{"formula": "gallium nitride GaN", "case": "B substituting for Ga adjacent to B substituting for Ga (BGa–BGa), charge +1, spin 1/2, about C1 symmetry, nucleus: Ga with 4 N at 1.91 to 2.01 Å, 2.01 Å from the atom with the most spin", "xc": "DD-PBE0 on HSE06 geometries", "⁶⁹Ga nuclear quadrupole coupling eQV_zz/h [MHz]": 18.3, "net spin within the atom's Voronoi cell [electrons]": -0.004}
{"formula": "gas-phase reaction ClF3 → ClF2 + F", "xc": "ωB97M-V//PBE0-D3(BJ)", "remark": "not checked against measurements", "DH_298 (bond dissociation enthalpy) [kJ/mol]": 198.0, "Gibbs free energy of reaction at 298 K and 1 bar [kJ/mol]": 156, "Gibbs free energy of reaction at 500 K and 1 bar [kJ/mol]": 127, "Gibbs free energy of reaction at 700 K and 1 bar [kJ/mol]": 98}
{"formula": "HfO2 on (001)-oriented Ge", "case": "Hf atom (bonded to 6 O at 2.01 to 2.34 Å; 5.9 Å into the amorphous HfO2 from the interface) in a stack", "xc": "HSE06 ΔSCF", "remark": "atoms' shifts narrowly missed their lab check; one small model of the interface; the frozen core made Hf's shifts 21% too large in test molecules", "hafnium 4f binding energy minus its average over the interior of the amorphous HfO2 layer [eV]": 0.29}
{"formula": "Al(Me-amd)Cl adsorbed on Al/Sc-terminated Al3Sc(111)", "case": "Me-amd: N,N'-dimethylacetamidinate", "xc": "r2SCAN+rVV10//rev-vdW-DF2", "remark": "the same calculation in rev-vdW-DF2 missed its lab check", "formation energy w.r.t. Al(s) + CH4(g) + NH3(g) + HCl(g) + H2(g) [eV]": 1.37}
{"formula": "SiH2I* → SiH2* + I* on the Si-terminated Mo3Si(110) surface", "xc": "RPBE//rev-vdW-DF2", "remark": "not checked against measurements", "reaction energy E_rxn, non-interacting separate adsorbates [eV]": -0.38}
{"formula": "α-quartz SiO2", "sg": "P3221", "case": "interstitial Ag, charge +2, spin 1/2, about C2 symmetry, nucleus: O with 2 Si at 1.64 to 1.66 Å and 1 Ag at 2.41 Å, 2.41 Å from the atom with the most spin, mean of 2 alike", "xc": "r2SCAN on HSE06 geometries", "remark": "in a test radical the isotropic part was over 25% off the all-electron value", "¹⁷O Fermi contact term [MHz]": -20.6, "b(¹⁷O) in A∥ = a + 2b [MHz]": -10.9}
{"formula": "gaseous WO2I2", "case": "name: diiododioxotungsten", "xc": "B2GP-PLYP-D3(BJ)//ωB97X-D3(BJ)", "remark": "not checked against measurements", "IE_v [eV]": 9.99, "adiabatic ionisation potential (AIP) [eV]": 10.07, "adiabatic EA [eV]": 2.23}
{"formula": "a Ga dangling bond (backed by three N) near the interface of SiO2 on the polar faces of GaN", "case": "0.6 Å into the GaN from interface 1, the Ga face, (0001), of GaN against SiO2", "xc": "HSE06", "remark": "one site in one model; shallow levels aren't counted", "thermodynamically stable charge state for EF at the GaN valence band maximum [e]": 1, "equilibrium charge state with EF at the conduction band edge of GaN [e]": 0.00}
{"formula": "titanium nitride TiN", "sg": "Fm-3m", "case": "F_N at the unstable stacking fault along the 1/2[1-10] slip path on (110)", "xc": "r2SCAN", "remark": "not checked against measurements; the reference site may not be converged", "E_seg at the site nearest the fault plane, negative for binding [eV]": -0.607}
{"formula": "alpha-LuAlB4", "case": "geometry optimized at the r²SCAN level, axis convention c < a < b", "xc": "r2SCAN + spin-orbit coupling", "ballistic-limit conductance per cross-sectional area, current crossing the (001) plane [×10¹⁵ S/m²]": 0.459, "ballistic-limit conductance per cross-sectional area, current crossing the (100) plane [×10¹⁵ S/m²]": 0.257, "ballistic-limit conductance per cross-sectional area, current crossing the (010) plane [×10¹⁵ S/m²]": 0.256, "ballistic-limit conductance per cross-sectional area, current crossing the (110) plane [×10¹⁵ S/m²]": 0.257, "ballistic-limit conductance per cross-sectional area, current crossing the (101) plane [×10¹⁵ S/m²]": 0.418, "ballistic-limit conductance per cross-sectional area, current crossing the (011) plane [×10¹⁵ S/m²]": 0.445}
{"formula": "the reaction CH2CCCCH2* → CH2CCCCH* + H* on Co/Si-terminated CoSi2(110)", "xc": "optB88-vdW//rev-vdW-DF2", "remark": "the same calculation in rev-vdW-DF2 missed its lab check", "transition-state energy relative to the adsorbed reactant [eV]": 0.67, "TS energy vs. gas-phase reactant [eV]": -2.47}
{"formula": "amorphous mixed oxide of indium, gallium and zinc in the atomic proportions 1:2:1", "case": "O atom (bonded to 2 In and 1 Ga; 3.70 Å from the defect) at an O vacancy (charge +2; the missing O was bonded to 2 In and 1 Ga; nearest metals In at 2.4 Å, Ga at 2.6 Å, Ga at 2.8 Å, In at 3.0 Å and Ga at 3.2 Å)", "xc": "r2SCAN", "remark": "not checked against measurements; a learned potential made the glass; without the cell's charged background, about 0.2 eV higher per unit of positive charge; with the core hole its sign may differ", "initial-state contribution to the O 1s binding energy shift from the average over O atoms in the defect-free film [eV]": -0.51, "O 1s binding energy shift in the initial-state approximation, relative to the same atom without the defect [eV]": -0.14}
{"formula": "interstitial C at the asymmetric 35.4° grain boundary (1 -4 1)/(-11 -4 5) (Σ27) in bcc Mo", "case": "site ranked 2 of 67 from the most stable by a learned potential, 0.79 solute atoms per nm²", "xc": "LAK + Landauer transport", "remark": "the same calculation in r2SCAN missed its lab check on pure metals' clean boundaries; the solute changed the boundary's structure", "change in specific resistance relative to the clean grain boundary [fΩ m²]": 0.070, "specific resistance [fΩ m²]": 1.07, "mean electron reflection probability for incidence from the (1 -4 1) grain [%]": 56.0, "mean electron reflection probability for incidence from the (-11 -4 5) grain [%]": 55.2, "Landauer conductance per unit area [×10¹⁵ S/m²]": 0.5217}
{"formula": "Ge4Se3S", "sg": "P-1", "case": "Hf substituting for Ge (HfGe), ordered alloy, Wyckoff position 2i with 1 S and 2 Se neighbors at an average distance of 2.53 Å", "xc": "HSE06", "distance between Hf and its nearest neighbor S in the +2 charge state [angstrom]": 2.60, "off-center displacement of Hf (charge state +2) [angstrom]": 0.72, "distance between Hf and its nearest neighbor S in the +1 charge state [angstrom]": 2.50, "off-center displacement of Hf (charge state +1) [angstrom]": 0.46, "distance between Hf and its nearest neighbor S in the 0 charge state [angstrom]": 2.45, "off-center displacement of Hf (charge state 0) [angstrom]": 0.67}
{"formula": "a single Rh adatom on bare GaAs(110)", "case": "including any reaction with the surface", "xc": "rev-vdW-DF2", "remark": "the same calculation in r2SCAN+rVV10 missed its lab check; it reacts with the surface, and a lower structure may well be missing", "adatom binding energy Eb, free-atom reference (positive = bound) [eV]": 4.83}
{"formula": "β-Si3N4(0001) with NH2 and NH coverages of 6.0 and 6.0 nm⁻²", "case": "band of the wag of NH2 bonded to two Si (mixed with the twist of NH2 bonded to two Si; one mode per cell) at the reacting site after the step N-H* + MoCl5 → N-MoCl4* + HCl, in-plane cell area of 1.5 nm²", "xc": "rev-vdW-DF2", "remark": "not checked against measurements; the product may have lower forms", "out-of-plane IR intensity per cell [km/mol]": 12}
{"formula": "B2 AuCd", "case": "DFT-r2SCAN optimised crystal structure", "xc": "r2SCAN + spin-orbit coupling", "remark": "the lattice has imaginary phonons at 295 K in one or more functionals", "ρ₀λ product (constant mean free path approximation) [×10⁻¹⁶ Ω m²]": 9.39}
{"formula": "hydroxylated monoclinic ZrO2(-111), with 4.5 bridging OH per nm²", "case": "HfI4 adsorbed, 1.33 nm² cell, gas at 10 Pa", "xc": "transition-state theory on r2SCAN+rVV10", "remark": "not checked against measurements; includes a rearrangement of the surface", "log10 θ_mol,eq (fractional, non-reactive) at 250 °C": 0.0}
{"formula": "InGaZnO4 (amorphous, quench rate = 270 K/ps)", "case": "O atom (bonded to 3 In; 3.19 Å from the defect) at an O vacancy holding one H (charge -1; as H on metal; the missing O was bonded to 2 In and 1 Ga; nearest metals Zn at 1.7 Å, In at 2.0 Å, In at 2.5 Å, Zn at 3.0 Å and Ga at 3.5 Å)", "xc": "LAK on r2SCAN geometries", "remark": "such values missed their lab check; a learned potential made the glass; it may ionize in a larger cell; metals trap two of the electrons, and in HSE06 such forms are almost never as stable as charge +1", "oxygen-17 quadrupolar coupling C_Q [MHz]": 3.35}
{"formula": "halite-type Al0.75Sc0.25N with lutetium replacing 8.33% of the host cations", "case": "relaxed lattice parameters and positions (zero stress), one Al32Sc12Lu4N48 SQS, no configurational averaging", "xc": "r2SCAN+rVV10", "effective coordination number around Al": 5.8, "average bond distance of Al to its bonded neighbors [angstrom]": 2.075, "effective coordination number around Sc": 5.9, "average bond distance of Sc to its bonded neighbors [angstrom]": 2.170, "effective coordination number around Lu": 5.9, "average bond distance of Lu to its bonded neighbors [angstrom]": 2.219}
{"formula": "indium arsenide InAs", "case": "C substituting for In (CIn), N_defect = 1e20 cm^-3, charge state +1, free-carrier scattering omitted", "xc": "PBEsol (partly with r2SCAN force constants) + T-matrix and Boltzmann transport", "remark": "the same calculation in r2SCAN missed its lab check on dopants that give free carriers; the defect's scattering is probably a little low; from a small supercell, whose images affect the defect strongly; the host's gap nearly or wholly closes in this functional", "lattice contribution to the thermal conductivity at 200 K [W/(m K)]": 18.6, "lattice contribution to the thermal conductivity at 400 K [W/(m K)]": 9.73, "lattice contribution to the thermal conductivity at 600 K [W/(m K)]": 6.43}
{"formula": "bare Rh(111) surface", "case": "N atom (in H3N2; bonded to H and N, and to 2 Rh of the surface) of the adsorbed product of the step N2H4 → NHNH2* + H* (N2H4 dissociates at a bond to H), coverage = 1.01/nm2", "xc": "RPBE ΔSCF on r2SCAN+rVV10 geometries", "remark": "the product may have lower forms", "nitrogen 1s electron binding energy below the Fermi level after calibration against a single experimental peak [eV]": 399.31}
{"formula": "gaseous SbCl", "xc": "PBE0-D3(BJ)", "dipole moment μ [D]": 2.01, "HOMO level [eV]": -6.41, "calculated ΔE_HOMO-LUMO [eV]": 3.42, "zero point energy [kJ/mol]": 2.2, "S°(298 K) [J/(mol K)]": 251, "harmonic frequency of the strongest IR band [cm^-1]": 372}
{"formula": "Al2O3/SiO2 on Si(001)", "case": "model's 11 Si atoms bonded to four O in the amorphous SiO2 on the channel's lower face in a stack", "xc": "PBEsol on HSE06 geometries", "remark": "atoms' shifts narrowly missed their lab check; one small model of the interface; the frozen core made Si's shifts 12% too large in test molecules; includes this model's interface dipole", "mean Si 2p chemical shift (initial state) from the average binding energy in the bulk-like Si region [eV]": 1.47, "lowest initial-state Si 2p BE shift with respect to the average line position in the Si interior [eV]": 0.76, "initial-state Si 2p binding energy shift (maximum value, zero at the mean line inside the Si) [eV]": 2.17}
{"formula": "titanium aluminum nitride Ti2AlN", "sg": "P63/mmc", "case": "vacancy-mediated Ru diffusion, substitutional on the Al site, paired with V_Al", "xc": "RPBE on r2SCAN geometries", "remark": "not checked against measurements", "solute–vacancy binding enthalpy at 0 K (positive when the pair is bound) [eV]": -0.01}
{"formula": "a 6-atom Sb cluster on bare β-Mo2N(001)", "case": "unreacted with the surface", "xc": "r2SCAN+rVV10", "remark": "this method missed its lab check; the slab's magnetism may be an artefact", "energy of the heaped or upright form less the flat-lying form [eV]": 1.62}
{"formula": "SiBr2Cl2* on Si-terminated HfSi(210) (cell axes b < c < a)", "xc": "rev-vdW-DF2", "remark": "this method missed its lab check on binding energies", "ΔG_ads (harmonic approximation, 200 °C, 10 Pa) [eV]": 0.46, "ΔG_ads (harmonic approximation, 300 °C, 10 Pa) [eV]": 0.71, "ΔG_ads (harmonic approximation, 400 °C, 10 Pa) [eV]": 0.96}
{"formula": "gas-phase formation of GeCl3OCHO and HCl from GeCl4 and HCOOH by protonolysis", "xc": "PBE0-D3(BJ)//ωB97X-D3(BJ)", "reaction enthalpy ΔHr (298 K) [kJ/mol]": 38.6}
{"formula": "reactant complex of the gas-phase reaction Al(CH3CH(CH3)O)(CH3)2 + cyclo[NHSiH2NHSiH2] → Al(NHSiH2NHSiH2CH3)(CH3CH(CH3)O)(CH3)", "case": "singlet; second reactant: a molecular model of a silazane ring of two Si; surface modeled: silicon nitride", "xc": "PW6B95-D3(BJ)//ωB97X-D3(BJ)", "remark": "not checked against measurements; a structure keeps a stray imaginary mode", "ΔH(298 K) relative to separated reactants [kJ/mol]": -93.7}
{"formula": "amorphous gallium zinc oxide (1:1 Ga:Zn) with one O replaced by F", "case": "at an O site with original bond lengths of 1.83 and 1.88 Å (Ga–O) and 1.99 Å (Zn–O), EF at the CBM, relative to ½F2 and ½O2", "xc": "HISS", "remark": "a learned potential made the glass; not checked against measurements; one site in one model", "formation energy in charge state +1 [eV]": 0.66}
{"formula": "gaseous Zn(OH)", "case": "name: hydroxozinc", "xc": "ωB97X-D3(BJ)", "ZPE [eV]": 0.321}
{"formula": "free-standing 2H-WS2 monolayer with an adsorbed Cu atom", "xc": "r2SCAN+rVV10", "remark": "such values missed their lab check", "(+1/0) level relative to the valence band maximum [eV]": 1.23, "(+1/0) level's depth below the conduction band minimum [eV]": 0.75, "vacuum-aligned ε(+1/0) [eV]": -4.72, "(0/-1) level relative to the valence band maximum [eV]": 2.35, "(0/-1) level's depth below the conduction band minimum [eV]": -0.38, "vacuum-aligned ε(0/-1) [eV]": -3.60}